First-principles data

## aqueous [WF3(OH)2(H2O)]⁻, octahedral, triplet
B3LYP-D4/C-PCM with 12 explicit outer waters results
remark: a species may have a lower form
W–F bond length (avg.): 2.023 Å
mean W–OH bond distance: 1.978 Å
mean W–O(water) bond distance: 2.155 Å
number of hydrogen bonds donated to outer-sphere water molecules: 3
number of H-bonds accepted by the solute from the outer waters: 6